DFT-r2SCAN predicts that CdNaCsO2 (No. 15) has a calculated bandgap energy of 1.97 eV. WC predicts that In4PAsSb2 (No. 38) has a cell volume per atom of 30.9 A^3/atom.